DFT results

## normal spinel Mg2SnO4 (Fd-3m)
PBE results
maximum zone-centre phonon frequency ω_max of the modelled cell: 678.0 cm^-1

## Cu1 Mg1 P1 (100) surface (Pnma), 12.9 Å film
LDA results
remark: doubtful: it includes the strain energy of another functional's geometry
surface energy: 1.29 J m⁻²

## Al1 As2 Ga1 In2 Sb2 (Pmm2)
PET-OMat-S (machine-learned potential) results
volume per atom: 29.8 A^3/atom

## WTiIr2O8 (Immm), neutral H interstitial, 24-atom cell, from the pure elements
PBEsol results
formation enthalpy: 0.03 eV

## O4 Pa1 Y1 (I41/amd), neutral Li interstitial defect, 24-atom cell
PBEsol results
maximum host-atom displacement Δr_max: 0.135 Å

## Hf1 Ni1 Si2 V1 (100) surface (I-4m2), 7.5 Å film
PBEsol results
electronic DOS in a window of about ±0.2 eV centered on the Fermi energy: 0.949 states/eV per atom

## Nb1 Se8 W3 (Pm)
GFN1-xTB (tight binding) results
remark: doubtful: it relaxed to a cell whose proportions differ from the given one's by over 8%
electronic DOS in a window of about ±0.4 eV centered on the Fermi energy: 0.397 states/eV per atom

## Cd2 I1 P1 (11-20) surface (R3m), 6.5 Å film
PBE results
remark: doubtful: it includes the strain energy of another functional's geometry
surface energy: 0.21 J m⁻²

## PdNiGeSi (Pmn21), (100) surface, 3.5 Å film
rSCAN results
electronic DOS in a window of about ±0.2 eV centered on the Fermi energy: 0.472 states/eV per atom

## Sc3In2N5 (R-3m)
PBEsol results
Voigt–Reuss–Hill shear modulus: 118.6 GPa
VRH-averaged elastic modulus E: 297.0 GPa
second-order elastic constant C11: 394.4 GPa
second-order elastic constant C12: 113.5 GPa

## As2 Ga3 In3 P1 Sb3 (Pm)
PBEsol results
E_mix (ref. InGaAsSb and InGaPSb, both Pm): 7.984 meV atom⁻¹

## fcc Ir (Fm-3m), neutral O interstitial defect, 27-atom cell, from the pure elements
LDA results
remark: doubtful: it includes the strain energy of another functional's geometry
formation enthalpy: 2.49 eV

## ordered Zn0.75Cd0.25Cl2 (R-3m), nanosheet, 2 layers
PET-OMat-S+D3(BJ) (machine-learned potential) results
energy of cleavage: 0.21 J m⁻²

## O8 Si1 Zr3 (Cmmm), Zr-site Sb (site 2 of 2), 1 in 6
HSE06 results
calculated widest band gap in the vicinity of the Fermi level: 2.082 eV
calculated energy gap between occupied and unoccupied states: 0.000 eV

## Li2 Nb1 O6 Ta1 (11-20) surface (R-3), 10.3 Å film
PBE0@PBE results
E_vac − E_CBM: 2.82 eV

## ordered MgS0.5Se0.5 (11-20) surface (P3m1), 6.2 Å film
PBEsol results
E_vac − E_CBM: 2.94 eV

## Al6AsP2Sb3 (Cm)
HSE06 results
calculated band gap: 1.08 eV

## hexagonal-diamond Ge (11-20) surface (P63/mmc), 16.2 Å film, hydrogen-capped
RPBE results
calculated direct band gap: 0.634 eV

## Ge1 Se1 Sn1 Te1, nanosheet
RPBE results
remark: doubtful
E_vac − E_CBM: 3.29 eV

## WAl5 (P6322), (10-10) surface, 8.5 Å film
revPBE results
electronic DOS in a window of about ±0.2 eV centered on the Fermi energy: 0.493 states/eV per atom

## galena (PbS), (110) surface plane, 6.4 Å film
LDA (VWN) results
remark: doubtful: it includes the strain energy of another functional's geometry
surface energy: 0.75 J m⁻²

## Ga2 N1 P1 (11-20) surface (R3m), 3.6 Å film
PBEsol results
E_vac − E_VBM: 5.74 eV

## Mg2SiSe6S (R3), sheet, 1 layer
LDA results
remark: doubtful
E_vac − E_CBM: 5.22 eV

## ordered Al0.25In0.75N (P-43m)
PBEsol+D3(BJ) results
calculated widest band gap in the vicinity of the Fermi level: 0.486 eV
calculated energy gap between occupied and unoccupied states: 0.486 eV